Relaxed structures from a DFT study of Si on P's site at the In core of the perfect 60° dislocation in InP (F-43m)

They can include metastable forms and reference structures, such as a clean host or a free molecule. Learned potentials proposed many of the starting structures, and made any amorphous part.

The defect in the dipole's cell (In288P287Si, charge -1), relaxed in r2SCAN:
576
Lattice="19.6787 -20.5315 -0.9592 23.5939 20.5315 0.4259 0 0 16.707" pbc="T T T"
P 25.767 -0.462 -0.33
P 23.914 -3.845 -0.057
In 19.046 -2.968 -0.063
In 26.323 -2.986 -0.052
P 16.705 -3.873 0.046
P 21.701 -7.253 0.131
P 29.088 -7.188 0.133
In 24.105 -6.406 0.096
P 31.578 -3.554 0.058
P 21.545 -17.525 0.233
In 23.996 -16.655 0.219
P 24.15 -14.087 0.235
In 26.594 -13.255 0.235
P 26.645 -10.668 0.196
In 21.776 -9.813 0.208
In 29.08 -9.8 0.215
In 16.901 -6.41 0.216
In 31.516 -6.206 0.173
P 11.418 -0.629 0.242
In 16.816 -16.678 0.276
P 16.96 -14.12 0.35
In 19.353 -13.237 0.274
P 19.378 -10.679 0.271
In 34.248 -2.825 0.33
In 14.62 -9.835 0.412
P 14.545 -7.306 0.42
In 12.053 -3.082 0.463
P 35.077 -0.358 0.528
P 12.239 -10.692 0.551
P 42.2 -0.46 0.626
In 37.58 0.394 0.644
In 9.818 -6.615 0.651
P 7.405 -7.341 0.774
P 9.793 -4.126 0.811
P 38.019 2.954 0.757
In 5.348 -2.933 0.943
In 33.469 4.045 0.924
In 35.858 7.325 0.911
P 33.452 6.558 0.994
In 1.361 0.472 1.136
P 31.11 3.182 1.107
In 31.019 10.672 1.106
P 6.046 -0.45 1.152
In 8.575 0.387 1.17
P 9.222 2.899 1.202
In 28.678 7.332 1.169
P 28.621 9.862 1.212
In 11.8 3.608 1.283
P 11.779 6.253 1.26
P 26.316 6.428 1.311
In 14.192 7.212 1.322
P 14.207 9.825 1.257
P 21.481 9.82 1.345
In 16.638 10.69 1.318
In 23.879 10.698 1.313
P 16.709 13.275 1.307
In 26.335 14.157 1.305
P 16.858 2.959 1.446
In 26.452 3.884 1.374
P 19.115 6.395 1.382
In 21.519 7.258 1.373
P 23.941 13.255 1.354
In 19.156 14.108 1.371
P 19.379 16.668 1.432
P 26.534 16.706 1.406
In 21.84 17.567 1.445
P 14.919 -0.551 1.471
P 24.109 2.965 1.478
In 19.264 3.83 1.474
In 17.259 0.408 1.634
P 22.159 -0.456 1.727
P 29.334 -0.41 1.732
In 24.526 0.429 1.716
P 20.272 -3.845 2.046
In 22.653 -2.984 2.005
In 31.459 0.841 2.01
P 27.676 -3.798 2.062
In 15.493 -3 2.115
In 30.125 -2.892 2.09
P 25.371 -7.239 2.192
In 20.48 -6.396 2.212
In 27.795 -6.375 2.203
In 20.368 -16.654 2.319
In 22.948 -13.229 2.322
P 22.993 -10.662 2.296
P 30.28 -10.719 2.318
In 25.414 -9.813 2.276
P 18.103 -7.271 2.303
P 32.725 -7.151 2.291
P 17.95 -17.555 2.363
P 20.532 -14.094 2.358
In 15.811 -13.23 2.446
In 18.187 -9.818 2.363
In 35.194 -6.36 2.433
P 15.806 -10.69 2.485
In 13.353 -6.473 2.522
P 13.214 -3.953 2.53
P 35.381 -3.78 2.461
In 37.903 -2.982 2.575
In 11.043 -9.901 2.655
P 11.007 -7.394 2.724
In 41.062 0.442 2.707
In 34.126 0.684 2.679
P 38.623 -0.491 2.756
In 6.278 -6.445 2.88
In 8.764 -3.172 2.928
In 36.977 3.917 2.859
P 6.363 -3.909 3.013
P 34.584 3.163 2.994
P 37.021 6.449 2.971
In 32.268 7.36 3.101
P 2.48 -0.433 3.216
In 4.939 0.463 3.242
In 29.933 4.038 3.199
P 32.218 9.876 3.182
P 9.518 -0.73 3.292
P 5.498 2.994 3.265
In 8.003 3.8 3.286
P 8.114 6.386 3.288
P 29.874 6.549 3.258
In 10.576 7.192 3.334
In 27.442 10.729 3.306
In 13.005 10.757 3.326
In 13.554 0.26 3.435
P 13.142 2.843 3.394
P 15.455 6.373 3.426
In 25.115 7.286 3.402
P 17.858 9.819 3.412
P 25.063 9.837 3.396
In 20.278 10.676 3.435
P 27.471 13.267 3.38
P 27.653 3.013 3.466
In 15.557 3.786 3.503
P 22.734 6.405 3.466
In 17.875 7.243 3.46
P 20.352 13.241 3.456
In 22.769 14.122 3.451
P 22.993 16.678 3.526
In 25.419 17.593 3.507
P 20.516 2.974 3.582
In 22.896 3.849 3.551
P 18.537 -0.453 3.764
P 25.768 -0.463 3.838
In 20.909 0.43 3.777
In 28.093 0.502 3.783
P 23.93 -3.841 4.114
In 19.042 -2.97 4.112
In 26.344 -2.984 4.116
P 16.702 -3.878 4.221
P 21.708 -7.251 4.304
P 29.087 -7.185 4.31
In 24.114 -6.402 4.268
P 31.57 -3.564 4.252
P 21.534 -17.527 4.4
In 23.988 -16.655 4.391
P 24.146 -14.087 4.409
In 26.591 -13.253 4.411
P 19.379 -10.679 4.446
P 26.644 -10.666 4.371
In 21.778 -9.812 4.383
In 29.079 -9.798 4.393
In 16.899 -6.415 4.39
In 31.516 -6.218 4.359
P 11.415 -0.625 4.421
In 16.819 -16.675 4.462
P 16.955 -14.119 4.526
In 19.349 -13.237 4.451
In 14.619 -9.846 4.584
P 14.544 -7.316 4.594
In 12.054 -3.078 4.64
In 34.202 -2.883 4.555
P 12.242 -10.714 4.721
In 9.818 -6.61 4.829
P 42.181 -0.468 4.783
P 35.007 -0.402 4.779
In 37.493 0.445 4.821
P 7.405 -7.334 4.949
P 9.795 -4.123 4.988
P 38.012 2.969 4.955
In 5.341 -2.935 5.121
In 33.467 4.046 5.111
In 35.863 7.298 5.074
P 33.448 6.557 5.177
P 6.04 -0.451 5.343
In 1.348 0.469 5.3
P 31.11 3.167 5.273
In 28.655 7.367 5.344
In 31.016 10.68 5.285
In 8.569 0.388 5.352
P 9.221 2.9 5.38
P 11.779 6.257 5.435
P 14.207 9.831 5.429
P 28.613 9.889 5.385
In 11.8 3.609 5.46
P 26.312 6.423 5.485
In 14.191 7.216 5.497
P 21.479 9.826 5.528
In 16.642 10.683 5.494
In 23.879 10.702 5.493
P 16.717 13.265 5.484
P 23.936 13.26 5.537
In 26.334 14.153 5.486
P 14.919 -0.553 5.646
P 16.86 2.959 5.622
In 26.455 3.875 5.551
P 19.116 6.399 5.56
In 21.52 7.263 5.553
In 19.163 14.102 5.551
P 19.392 16.663 5.625
P 26.526 16.704 5.589
In 21.852 17.553 5.629
P 24.108 2.966 5.65
In 19.266 3.833 5.653
In 17.259 0.408 5.81
P 22.156 -0.458 5.897
P 29.335 -0.411 5.909
In 24.521 0.431 5.884
P 20.272 -3.846 6.218
P 27.673 -3.799 6.241
In 22.653 -2.985 6.172
In 15.494 -3.001 6.291
In 30.119 -2.893 6.284
In 31.442 0.857 6.278
P 25.369 -7.241 6.368
In 20.48 -6.397 6.384
In 27.792 -6.376 6.381
P 17.957 -17.558 6.539
In 20.371 -16.654 6.493
P 20.531 -14.095 6.533
In 22.946 -13.229 6.497
P 22.992 -10.663 6.472
P 30.276 -10.724 6.494
In 18.186 -9.819 6.538
In 25.413 -9.815 6.452
P 18.102 -7.272 6.477
P 32.721 -7.161 6.475
In 15.808 -13.232 6.626
In 35.196 -6.39 6.613
P 15.805 -10.692 6.66
In 13.355 -6.475 6.695
P 13.215 -3.955 6.705
P 35.385 -3.818 6.651
In 11.048 -9.907 6.824
In 37.901 -2.981 6.761
P 11.009 -7.398 6.896
P 38.618 -0.484 6.888
In 41.055 0.441 6.864
In 34.137 0.666 6.96
In 6.279 -6.445 7.057
In 8.765 -3.171 7.104
In 36.961 3.921 7.062
P 6.366 -3.91 7.187
P 34.567 3.158 7.19
P 37.016 6.45 7.151
In 32.265 7.369 7.281
P 2.432 -0.423 7.406
In 4.907 0.461 7.424
P 5.486 2.99 7.439
In 29.922 4.079 7.357
P 29.862 6.583 7.416
P 32.219 9.884 7.358
P 9.524 -0.732 7.467
In 7.994 3.796 7.462
P 8.109 6.382 7.463
In 10.573 7.187 7.51
In 13.002 10.748 7.504
In 27.443 10.725 7.494
In 13.557 0.258 7.611
P 13.143 2.841 7.569
P 27.66 3 7.634
P 15.456 6.372 7.6
P 22.737 6.4 7.642
In 17.876 7.246 7.639
In 25.119 7.281 7.58
P 17.857 9.824 7.594
P 25.065 9.832 7.572
In 20.275 10.687 7.619
P 27.474 13.263 7.559
In 22.763 14.129 7.636
In 15.558 3.785 7.678
In 22.902 3.844 7.73
P 20.343 13.256 7.652
P 22.98 16.687 7.727
In 25.408 17.595 7.691
P 20.52 2.974 7.759
P 18.538 -0.453 7.94
P 25.743 -0.472 8.005
In 20.911 0.429 7.951
In 28.07 0.475 7.969
P 23.913 -3.848 8.285
In 19.045 -2.97 8.287
In 26.321 -2.992 8.288
In 24.104 -6.408 8.442
P 16.705 -3.876 8.397
P 31.56 -3.574 8.436
P 26.64 -10.673 8.547
P 21.7 -7.254 8.479
P 29.079 -7.195 8.488
In 31.507 -6.229 8.545
P 21.523 -17.533 8.578
In 16.838 -16.667 8.644
In 23.98 -16.661 8.568
P 24.142 -14.092 8.584
In 26.587 -13.26 8.587
In 19.352 -13.234 8.628
P 19.376 -10.678 8.622
In 21.774 -9.814 8.558
In 29.075 -9.808 8.571
In 16.901 -6.413 8.565
P 11.42 -0.628 8.598
P 16.959 -14.113 8.704
In 34.203 -2.938 8.75
In 14.621 -9.84 8.76
P 14.546 -7.311 8.769
In 12.055 -3.082 8.816
P 12.243 -10.705 8.896
P 35.184 -0.514 8.902
In 9.819 -6.614 9.003
P 42.082 -0.434 9.005
In 37.597 0.439 9.015
P 7.406 -7.335 9.128
P 38.039 2.974 9.131
P 9.796 -4.125 9.163
In 5.349 -2.938 9.295
In 33.442 4.064 9.3
In 35.862 7.309 9.254
P 31.059 3.249 9.438
P 33.447 6.574 9.357
P 6.044 -0.454 9.506
In 8.571 0.385 9.523
In 1.281 0.47 9.495
In 28.666 7.347 9.539
In 31.016 10.679 9.464
P 9.219 2.896 9.553
In 11.799 3.605 9.634
P 11.778 6.249 9.608
P 14.208 9.819 9.602
P 28.618 9.873 9.569
In 26.472 3.87 9.721
P 19.116 6.395 9.736
P 26.316 6.418 9.663
In 14.192 7.207 9.671
In 21.521 7.256 9.727
P 21.483 9.819 9.699
In 16.639 10.687 9.678
In 23.882 10.696 9.668
P 16.704 13.272 9.682
P 23.944 13.253 9.708
In 19.145 14.132 9.744
In 26.339 14.151 9.661
P 14.921 -0.552 9.824
In 31.562 0.766 9.797
P 16.86 2.959 9.799
P 24.119 2.965 9.829
In 19.266 3.83 9.828
P 19.344 16.705 9.847
P 26.536 16.699 9.759
In 21.817 17.575 9.822
In 17.262 0.408 9.988
P 22.152 -0.459 10.074
P 29.339 -0.404 10.078
In 24.517 0.428 10.062
P 20.272 -3.845 10.396
P 27.63 -3.821 10.406
In 22.653 -2.986 10.352
In 30.058 -2.907 10.437
P 25.349 -7.255 10.542
In 15.496 -3.001 10.468
P 22.984 -10.669 10.648
In 25.404 -9.827 10.627
In 20.48 -6.395 10.562
In 27.77 -6.398 10.553
P 17.951 -17.559 10.73
In 20.366 -16.659 10.672
P 20.53 -14.097 10.71
In 22.944 -13.235 10.673
P 30.271 -10.741 10.67
In 18.187 -9.814 10.715
P 18.102 -7.268 10.654
P 32.71 -7.193 10.65
In 15.809 -13.225 10.803
P 15.805 -10.685 10.836
In 35.174 -6.372 10.811
In 13.356 -6.475 10.872
P 13.216 -3.955 10.882
P 35.305 -3.795 10.91
In 34.118 0.61 10.896
In 11.046 -9.904 11
In 37.827 -2.915 10.983
P 11.009 -7.397 11.073
In 40.922 0.451 11.116
In 6.28 -6.446 11.236
In 36.987 3.916 11.247
In 8.767 -3.174 11.281
P 38.424 -0.391 11.254
P 34.604 3.09 11.312
P 37.019 6.451 11.322
P 6.366 -3.911 11.365
In 32.26 7.37 11.463
P 32.218 9.884 11.538
P 9.522 -0.733 11.642
P 2.455 -0.431 11.552
In 4.92 0.46 11.585
P 5.487 2.989 11.612
In 7.994 3.791 11.636
In 29.937 4.038 11.568
P 8.106 6.374 11.639
P 29.869 6.553 11.617
P 13.141 2.84 11.746
In 10.571 7.176 11.684
P 25.066 9.831 11.749
In 13 10.727 11.675
In 27.446 10.722 11.673
P 27.475 13.261 11.738
In 13.556 0.258 11.788
P 27.659 2.999 11.824
P 15.453 6.37 11.779
P 22.737 6.399 11.818
In 17.874 7.24 11.815
In 25.119 7.28 11.755
P 17.858 9.817 11.77
In 20.277 10.676 11.787
P 20.355 13.241 11.808
In 22.771 14.121 11.803
P 20.52 2.972 11.935
In 15.556 3.784 11.856
In 22.902 3.842 11.904
P 22.998 16.677 11.88
In 25.421 17.59 11.858
P 18.541 -0.452 12.119
In 20.915 0.428 12.133
In 28.063 0.473 12.119
P 25.74 -0.479 12.183
P 23.914 -3.847 12.467
In 19.045 -2.97 12.466
In 26.326 -2.998 12.474
In 24.108 -6.406 12.622
P 16.705 -3.875 12.575
P 31.358 -3.784 12.582
In 23.982 -16.666 12.744
P 26.612 -10.704 12.725
In 29.043 -9.863 12.747
In 21.786 -9.802 12.736
P 29.003 -7.276 12.665
P 21.704 -7.246 12.658
In 16.901 -6.413 12.744
In 31.415 -6.361 12.71
P 21.53 -17.531 12.754
In 16.89 -16.59 12.827
P 24.134 -14.101 12.762
In 26.576 -13.281 12.764
In 19.38 -13.203 12.805
P 19.389 -10.654 12.801
P 11.418 -0.628 12.774
P 16.99 -14.051 12.886
In 14.619 -9.842 12.937
P 14.545 -7.312 12.947
In 33.858 -2.995 12.912
In 12.056 -3.082 12.993
P 12.24 -10.707 13.071
Si 33.532 -0.472 13.106
P 42.169 -0.464 13.121
In 9.82 -6.614 13.181
P 7.406 -7.335 13.306
P 9.796 -4.126 13.341
P 38.116 3.103 13.34
In 37.379 0.65 13.43
In 33.503 4.014 13.419
In 35.86 7.306 13.424
In 5.348 -2.935 13.472
P 33.453 6.533 13.516
In 1.335 0.47 13.64
In 31.361 0.668 13.559
P 31.131 3.169 13.629
In 31.017 10.679 13.644
P 6.04 -0.451 13.681
In 8.57 0.385 13.699
P 9.218 2.897 13.73
In 28.669 7.346 13.72
In 11.798 3.605 13.812
P 11.776 6.25 13.788
P 26.314 6.424 13.841
P 14.204 9.822 13.785
P 28.619 9.872 13.75
In 23.881 10.697 13.844
P 16.716 13.26 13.847
In 26.337 14.152 13.838
In 26.453 3.878 13.892
P 19.116 6.395 13.913
In 14.189 7.209 13.851
In 21.52 7.257 13.903
P 21.482 9.82 13.875
In 16.638 10.679 13.852
P 23.942 13.255 13.885
In 19.16 14.104 13.897
P 26.534 16.702 13.937
P 14.92 -0.553 14.001
P 16.86 2.959 13.976
P 24.11 2.961 14.007
In 19.267 3.829 14.005
P 19.395 16.663 13.957
In 21.852 17.556 13.979
In 17.261 0.407 14.165
P 22.163 -0.456 14.256
P 29.268 -0.448 14.288
In 24.533 0.426 14.252
In 22.655 -2.984 14.533
P 20.273 -3.842 14.575
P 27.628 -3.829 14.606
In 15.494 -3.002 14.645
In 30.065 -2.927 14.631
P 25.348 -7.256 14.726
In 20.484 -6.391 14.742
In 27.768 -6.401 14.744
P 22.986 -10.667 14.828
P 30.276 -10.734 14.849
In 25.405 -9.827 14.81
P 18.105 -7.261 14.834
P 32.72 -7.172 14.823
P 17.981 -17.551 14.898
In 20.387 -16.652 14.857
P 20.538 -14.092 14.889
In 22.95 -13.232 14.855
In 18.194 -9.805 14.895
P 35.361 -3.764 14.932
In 34.924 0.716 14.894
In 15.824 -13.202 14.987
P 15.811 -10.667 15.019
In 13.354 -6.477 15.05
In 35.193 -6.346 14.957
P 13.433 -14.018 15.09
P 13.215 -3.956 15.06
In 37.91 -2.963 15.078
In 11.044 -9.911 15.178
In 41.113 0.441 15.237
P 11.007 -7.402 15.251
P 38.723 -0.503 15.275
In 6.28 -6.444 15.413
In 36.961 3.998 15.412
P 6.365 -3.909 15.542
In 8.766 -3.173 15.457
P 34.583 3.165 15.512
In 32.267 7.344 15.623
P 2.455 -0.423 15.733
In 29.939 3.983 15.73
P 32.219 9.862 15.709
P 9.521 -0.732 15.819
In 4.923 0.462 15.766
P 5.49 2.991 15.791
In 7.997 3.794 15.816
P 8.109 6.377 15.818
P 29.881 6.509 15.778
In 27.445 10.724 15.849
P 13.141 2.841 15.923
In 10.573 7.181 15.866
In 25.116 7.282 15.932
P 17.857 9.817 15.947
P 25.065 9.833 15.926
In 13.004 10.744 15.862
P 27.475 13.263 15.914
In 13.556 0.259 15.965
P 27.641 3.016 15.995
In 15.556 3.785 16.032
P 15.453 6.371 15.956
P 22.735 6.4 15.995
In 17.874 7.242 15.992
In 20.277 10.677 15.964
P 20.351 13.243 15.987
In 22.768 14.122 15.981
In 25.42 17.598 16.037
P 20.519 2.972 16.113
In 22.9 3.845 16.082
P 22.998 16.679 16.062
P 18.541 -0.451 16.296
In 20.916 0.429 16.309
In 28.092 0.518 16.322
